Computed values

r²SCAN+rVV10 predicts that NaBaP (P-62m) has an rms displacement of Na along c at 298 K of 0.128 angstrom, a root-mean-square displacement of sodium perpendicular to the c axis at 298 K of 0.137 angstrom, an rms displacement of Ba along c at 298 K of 0.107 angstrom, a root-mean-square displacement of barium perpendicular to the c axis at 298 K of 0.108 angstrom, an rms displacement of P along c at 298 K of 0.099 angstrom and a root-mean-square displacement of phosphorus perpendicular to the c axis at 298 K of 0.106 angstrom.